Computed values

r²SCAN+rVV10 run on C6H9ClN2O2 (#15) finished: formation enthalpy = -0.30 eV atom⁻¹
HSE run on tin(II) tungstate (#14) finished: calculated Eg (direct) = 3.17 eV, calculated electronic band gap Eg with SOC included = 3.10 eV, calculated direct band gap with SOC = 3.14 eV; vs lab value: SnWO4 (β, cubic, P213): band gap 2.6 eV